Calculated properties

When monoclinic scandium vanadium oxide ScVO4 [P2/c] is calculated with PBEsol, the hole conductivity effective mass (directional harmonic mean) is 1.346 mₑ, the polycrystalline shear modulus in the Voigt-Reuss-Hill approximation is 56.14 GPa, the E_Hill is 150.8 GPa, the ν_VRH is 0.343 and the longitudinal wave speed cL in a polycrystal is 7.303 km s⁻¹.
When LiNaAg2I4 [I-42m] is calculated with PBEsol, the hole conductivity effective mass (directional harmonic mean) is 0.662 mₑ, the polycrystalline shear modulus in the Voigt-Reuss-Hill approximation is 3.62 GPa, the E_Hill is 10.24 GPa, the elastic tensor component C11 is 24.79 GPa, the elastic tensor component C12 is 20.04 GPa and the elastic tensor component C13 is 18.16 GPa.
When trigonal lithium titanium fluoride Li2TiF6 [P-31m] is calculated with r²SCAN+D3(BJ), the hole conductivity effective mass (directional harmonic mean) is 2.148 mₑ.
We ran r²SCAN+rVV10 on Al3BN2P2 [P-4m2] (remark: doubtful) and found that its hole conductivity effective mass (directional harmonic mean) is 0.433 mₑ.